Computed values

1. In2Se3-tet/TeO$_{2}$ vdW heterojunction: r2SCAN+rVV10 binding energy 13.11 meV/Å², spacing 3.156 Å, interface dipole 0.024 eV
2. YF$_{3}$(001) covered by Cd(0001): r2SCAN+rVV10 with HSE06 band edges electron barrier 4.08 eV
3. MgPSe$_{3}$(0001) (R$\bar{3}$) on SnSe$_{2}$(0001) (P$\bar{3}$m1): r2SCAN+rVV10 with HSE06 band edges valence offset (film less substrate) -0.34 eV, conduction offset (film less substrate) 1.39 eV
4. Sn in place of Si at the interface of CoSi2(110) on Si(110), 1.59×10¹⁴ per cm²: r2SCAN meta-GGA (remark: the contact is strongly strained; an idealized interface; this method failed its lab check) segregation energy (from the interior of Si) -0.16 eV, segregation energy (from the interior of CoSi2) -1.08 eV, partition energy (inside CoSi2 less inside Si) 0.92 eV
5. AlAs(110) (F$\bar{4}$3m) deposited on AlInP$_{2}$(112) (P$\bar{4}$m2) [zincblende (110)], lattice match 4: r2SCAN+rVV10 work of separation 1.07 J/m², shortest distance across 2.35 Å, interface dipole 0.01 eV
6. Cd replacing Al or Ga at the interface of Al$_{0.25}$Ga$_{0.75}$As grown on GaAs(001), areal density 1.56 × 10¹⁴ cm⁻²: HSE06 hybrid DFT energy relative to the main interface site (in place of Ga, in the interior of GaAs) -0.01 eV, energy relative to the main interface site (in place of Ga, in the first atomic layer of GaAs) 0.00 eV, energy relative to the main interface site (in place of Ga, in the second atomic layer of Al0.25Ga0.75As) 0.00 eV, energy relative to the main interface site (in place of Ga, in the interior of Al0.25Ga0.75As) 0.02 eV
7. ZnTiO$_{3}$(10$\bar{1}$4) covered by Ga(010): r2SCAN+rVV10 with HSE06 band edges electron barrier 1.12 eV
8. KTa$_{x}$Nb$_{1-x}$O$_{3}$ (x = 0.5)/LaGaO$_{3}$ interface grown on SrTiO$_{3}$(001): a dielectric-dependent hybrid+SOC (remark: this method failed a lab check: barrier for electrons) electron barrier from the first layer into the second 2.429 eV
9. Ru$_{2}$P contact on β-Ga$_{2}$O$_{3}$(100): r2SCAN meta-GGA interface energy 1.88 J/m²
10. largely disordered AlTl on amorphous ZrO2 with 7 O/nm² between them: r2SCAN meta-GGA (remark: a learned potential made the glass; this method failed its lab check) effective work function 3.640 eV
11. crystalline NbZrC$_{2}$/ZrO$_{2}$, with 7 O/nm² at the interface: r2SCAN with HSE06 band edges (remark: a learned potential made the glass; doubtful) hole barrier 4.204 eV
12. LaB$_{6}$(111) (Pm$\bar{3}$m)/InGa$_{3}$N$_{4}$(010) (Cm) [wurtzite (11-20)] interface: r2SCAN+rVV10 with HSE06 band edges (remark: this method failed a lab check: a barrier's change between two metals on one substrate) electron barrier -0.01 eV, hole barrier 2.20 eV
13. InGaP$_{2}$(100) (P$\bar{4}$m2) [zincblende (110)] on GaAs(110) (F$\bar{4}$3m): r2SCAN+rVV10 (remark: not checked against measurements) valence offset (film less substrate) -0.33 eV, conduction offset (film less substrate) 0.13 eV [observed: the interface of GaAs with Ga0.5In0.5P: valence band offset 0.3 eV (GaAs's edge is the higher); the interface of GaAs with In0.5Ga0.5P: conduction band offset 0.19 eV (In0.5Ga0.5P's edge is the higher)]
14. H interstitial at the A-type NiSi$_{2}$(111)/Si(111) interface, areal density 1.95 × 10¹⁴ cm⁻²: r2SCAN meta-GGA (remark: another sort of site lies lower; an idealized interface; this method failed its lab check) electron barrier 0.44 eV, hole barrier 0.34 eV
15. ReB$_{2}$ contact on 4H-SiC(000$\bar{1}$): r2SCAN with HSE06 band edges (remark: this method failed its lab check) electron barrier 1.05 eV, hole barrier 2.09 eV
16. CaGe contact on InAlP$_{2}$(110): r2SCAN meta-GGA interface energy -0.09 J/m²
17. Ba contact on InP(110): r2SCAN meta-GGA interface energy -2.27 J/m²
18. Ti$_{2}$AlN(0001) (P6$_{3}$/mmc) deposited on CdS(110) (F$\bar{4}$3m): r2SCAN+rVV10 (remark: this method failed a lab check: work of separation) work of separation 2.81 J/m²
19. TaO$_{2}$(110) (P4$_{2}$/mnm) deposited on Cs$_{2}$Se$_{3}$(110) (Cmc2$_{1}$): r2SCAN+rVV10 (remark: this method failed a lab check: work of separation) work of separation 0.86 J/m²
20. P63/mmc MoTe2(0001) on Pa-3 MgSe2(110): r2SCAN+rVV10 work of separation 0.32 J/m², shortest distance across 2.89 Å, interface dipole -0.36 eV
21. Sn(110) (I4$_{1}$/amd) deposited on PbTiO$_{3}$(100) (P4mm): r2SCAN+rVV10 (remark: this method failed a lab check: work of separation) work of separation 0.59 J/m²
22. crystalline MoNbN$_{2}$/Al$_{2}$O$_{3}$: r2SCAN meta-GGA (remark: a learned potential made the glass; this method failed its lab check) effective work function 3.675 eV
23. NdTe(100) (Fm$\bar{3}$m) deposited on LaSn$_{3}$(100) (Pm$\bar{3}$m): r2SCAN+rVV10 work of separation 1.22 J/m², shortest distance across 3.20 Å, contact potential -0.86 eV
24. RhIn contact on GaSb(001): r2SCAN meta-GGA interface energy 0.36 J/m²